Simulation summary

## HfTiCu [#129]
r²SCAN+rVV10 results
density ρ: 9.64 g/cm3
signed distance to the hull of all other phases (positive above): 11 meV per atom
crystal binding energy relative to isolated atoms: 5.37 eV per atom
N(EF): 0.48 per eV per atom

## ScIrGe [#189]
r²SCAN+rVV10 results
density ρ: 10.55 g/cm3
crystal binding energy relative to isolated atoms: 6.32 eV per atom
N(EF): 0.28 per eV per atom

## Li3HgSe [#129]
r²SCAN+rVV10 results
density ρ: 5.48 g/cm3
signed distance to the hull of all other phases (positive above): 88 meV per atom
crystal binding energy relative to isolated atoms: 2.58 eV per atom
N(EF): 0.17 per eV per atom

## Li3IrGe [#160]
r2SCAN results
density ρ: 6.85 g/cm3
signed distance to the hull of all other phases (positive above): -4 meV per atom
crystal binding energy relative to isolated atoms: 3.55 eV per atom
N(EF): 0.32 per eV per atom

## LiPbSn2 [P4/mmm]
r2SCAN results
density ρ: 7.30 g/cm3
signed distance to the hull of all other phases (positive above): 81 meV per atom
crystal binding energy relative to isolated atoms: 2.81 eV per atom
N(EF): 0.36 per eV per atom

## ordered BaHg0.5Zn0.5S2 [#4]
r2SCAN results
density ρ: 5.26 g/cm3
signed distance to the hull of all other phases (positive above): 43 meV per atom
crystal binding energy relative to isolated atoms: 3.74 eV per atom

## Na4BaTe2 [#11]
r²SCAN+rVV10 results
density ρ: 3.11 g/cm3
signed distance to the hull of all other phases (positive above): 36 meV per atom
crystal binding energy relative to isolated atoms: 2.72 eV per atom
N(EF): 0.15 per eV per atom

## MgIr4Al3 [#229]
PBEsol results
density ρ: 13.40 g/cm3
N(EF): 0.14 per eV per atom

## MgB12C2 [#74]
r2SCAN results
density ρ: 2.72 g/cm3
signed distance to the hull of all other phases (positive above): -37 meV per atom
crystal binding energy relative to isolated atoms: 6.28 eV per atom

## Fe3V3AsTe3 [#160]
r2SCAN results
density ρ: 6.66 g/cm3
signed distance to the hull of all other phases (positive above): 270 meV per atom
crystal binding energy relative to isolated atoms: 3.92 eV per atom
N(EF): 0.39 per eV per atom

## Ga2O3 [P21]
r2SCAN results
density ρ: 6.07 g/cm3
crystal binding energy relative to isolated atoms: 4.90 eV per atom
measured: Ga2O3 (C2/m): cohesive energy 4.94 eV per atom (heats of formation); Ga2O3 (α, R-3c): density 6.44 g/cm³ (X-ray density)

## K3Na2LiSb2 [P63/mmc]
r²SCAN+rVV10 results
density ρ: 2.42 g/cm3
crystal binding energy relative to isolated atoms: 2.05 eV per atom

## CuZnAl3Sb4 [P-42m]
r2SCAN results
density ρ: 4.89 g/cm3
signed distance to the hull of all other phases (positive above): 137 meV per atom
crystal binding energy relative to isolated atoms: 3.01 eV per atom
N(EF): 0.08 per eV per atom

## RhTe6Br3 [#167]
r²SCAN+D4 results
density ρ: 5.88 g/cm3
signed distance to the hull of all other phases (positive above): -43 meV per atom

## Y3RhSi3 [#12]
r²SCAN+rVV10 results
density ρ: 5.36 g/cm3
signed distance to the hull of all other phases (positive above): -1 meV per atom
crystal binding energy relative to isolated atoms: 5.77 eV per atom
N(EF): 0.52 per eV per atom

## CaPd3Zn2 [#191]
PBEsol results
density ρ: 7.84 g/cm3
N(EF): 0.30 per eV per atom